BiAlO2S (P4mm) was studied in HISS, where its calculated electronic band gap equals 3.4 eV.
Within AM05, InSbO3 (R3m) (at 6 GPa) is found to have a volume per atom of 15 Å³ per atom.
Sc2GeO4 (R-3m) was studied in r2SCAN+D3(BJ), where its theoretical density equals 3.780 g/cm^3, its mean nearest-neighbour (NN) spacing equals 1.973 Å, its a equals 3.145 Å, its lattice parameter c equals 34.85 Å and its ⟨d⟩ from the O site to its 3 NNs equals 1.978 Å.
Within PET-MAD-S 1.6 (machine-learned potential), Pb2SSe (I41/amd) is found to have a volume per atom of 28 Å³ per atom.
NbCr2C2 (R-3m) was studied in HSE06 hybrid DFT, where its density of states within about 0.2 eV of the Fermi energy equals 0.679 states/eV per atom.
Within vdW-DF3-opt2, RbCaCO3F (P-6m2) is found to have a bulk modulus of 57 GPa.
Within PET-OMAD-S (machine-learned potential), Nb3Se (Pm-3n) is found to have an isotropic Poisson ratio (VRH) of 0.284, an aggregate compressional wave velocity VP of 5.473 km s⁻¹, a transverse sound velocity vt of the polycrystalline aggregate of 3.007 km s⁻¹ and an elastic-constant Debye temperature TD of 391.1 K.
Within r2SCAN+SOC, Co2AuIn (P4/mmm) is found to have a density of states within about 0.2 eV of the Fermi energy of 0.869 states/eV per atom, a largest atomic spin magnetic moment of 1.602 μB and a largest single-atom μ_orb (magnitude) of 0.084 μB.